| Crystal | Symmetry | Case | Method | Remark | Isotropic part of the ¹³⁹La hyperfine tensor [MHz] | Lanthanum-139 axial hyperfine parameter b (with A∥ = a + 2b) [MHz] |
|---|---|---|---|---|---|---|
| hexagonal lanthanum sesquioxide | #164 | Cr replacing La, charge -1, spin 2, about C1 symmetry, nucleus: La with 7 O at 2.34 to 2.96 Å, 3.98 Å from the atom with the most spin | PBEsol on HSE06 geometries | hardly checked against measurements for such a metal; the isotropic part lacks core polarization | 3.46 | 0.23 |
| monoclinic hafnium(IV) oxide | - | La replacing Hf adjacent to Zr replacing Hf, charge +1, spin 1, about C1 symmetry, nucleus: La with 7 O at 2.31 to 2.42 Å, part of the defect, 2.34 Å from the atom with the most spin | PBEsol on HSE06 geometries | the isotropic part lacks core polarization | 67.8 | -20.6 |
| corundum (aluminum(III) oxide) | - | Ge replacing Al adjacent to La replacing Al, charge 0, spin 1/2, about C1 symmetry, nucleus: La with 9 O at 2.14 to 2.88 Å, part of the defect, 3.31 Å from the atom with the most spin | hybrid DFT (HSE06) | this charge is never the stable one; the isotropic part lacks core polarization | -2.03 | 0.33 |